Computed values

AlRhTe4 (space group P2/m, #10) was studied in r²SCAN+D4, where its incompressibility equals 58 GPa.
Within DFT (r2SCAN), a (10-10) slab of Cu4Se3 (space group P6_3/m, #176) is found to have a surface energy of 0.30 J/m^2.
Within DFT (r2SCAN), a (100) slab of Cs2NaGdHF5 (space group I4mm, #107) is found to have a surface energy of 0.36 J/m^2.
Within hybrid DFT (HSE06), Mg11Ga18S36 (space group P1, #1) is found to have a volume per atom of 23.6 Å³ per atom.
A (112) slab of HfZnSi (space group Pnma, #62) was studied in DFT (r2SCAN), where its surface energy equals 1.51 J/m^2.
Within hybrid DFT (HSE06), Mg3Al2N4 (space group C2/c) is found to have a theoretical energy band gap of 4.13 eV.
Li2Cu2SiTe3Se (space group Pnma, #62) was studied in DFT (r2SCAN), where its mass per unit volume equals 4.94 g/cm³, its energy relative to competing phases equals 62 meV/atom and its E_coh per atom equals 3.28 eV/atom.
Within r²SCAN+rVV10, Bi15MoAs8S12 (space group P3m1, #156) is found to have an incompressibility of 42 GPa.
Within DFT (r2SCAN), CsSc2SnTe2 (space group P-3m1, #164) is found to have a mass per unit volume of 5.16 g/cm³, an energy relative to competing phases of 115 meV/atom, an E_coh per atom of 3.85 eV/atom and a N(EF) of 0.41 per eV per atom.
CuPdVO6 (space group P-42_1m, #113) was studied in r²SCANh, where its magnetic moment equals 0.00 μB per atom.
Within r²SCAN+rVV10, CsLa3Eu2 (space group P-3m1, #164) is found to have a volume per atom of 43.4 Å³ per atom.
Within DFT (r2SCAN), Ba10Tb20O39(O2) (space group Pm, #6) is found to have a surface area fraction of the dominant form on the equilibrium crystal shape of 51 %.
Within DFT (r2SCAN), Ti2CO (space group P4/mmm) is found to have a modulus of elasticity in shear of 174 GPa and an E of 426 GPa.
Er3RhB4 (space group Pmmm, #47) was studied in DFT (PBEsol), where its volume per atom equals 13.3 Å³ per atom.
K2La(NO3)5·2H2O (space group Fdd2, #43) was studied in DFT (r2SCAN), where its modulus of elasticity in shear equals 9 GPa and its E equals 24 GPa.
Within DFT (r2SCAN), Ir6BeGa4Si (space group P4mm, #99) is found to have a mass per unit volume of 15.32 g/cm³, an E_coh per atom of 5.68 eV/atom and a N(EF) of 0.249 per eV per atom.
Within DFT (r2SCAN), a (100) slab of LaThSiO4N (space group P2_1/c, #14) is found to have a surface energy of 0.58 J/m^2.
gurimite (Ba3V2O8) was studied in DFT (r2SCAN) (remark: without LO-TO splitting), where its highest Γ-point phonon frequency equals 871 cm-1.
HfCu6Zn2Al2Si2 (space group Immm, #71) was studied in DFT (r2SCAN), where its volume per atom equals 13.3 Å³ per atom.
TlBH4 (space group F-43m, #216) was studied in hybrid DFT (HSE06), where its theoretical energy band gap equals 4.83 eV.
Within HSEsol, Mg13Cd7Zn14GeSe35 (space group P1, #1) is found to have a volume per atom of 24.9 Å³ per atom.
Within DFT (r2SCAN), ScHf3N4 (space group Pm-3m) is found to have a volume per atom of 11.5 Å³ per atom.
V6O11F (space group Amm2, #38) was studied in DFT (r2SCAN), where its elongation of the Wulff polyhedron equals 1.59, its degree of flatness of the equilibrium particle shape equals 1.15, its surface area fraction of the dominant form on the equilibrium crystal shape equals 30 %, its Wulff-shape surface energy Σγ_hkl A_hkl/ΣA_hkl equals 0.86 J/m^2, its formation energy of a 5-nanometer particle equals -2.636 eV/atom and its particle sphericity from the Wulff construction equals 0.89.
Na3ScGe2Se6 (space group P-31c, #163) was studied in hybrid DFT (HSE06), where its theoretical energy band gap equals 2.72 eV.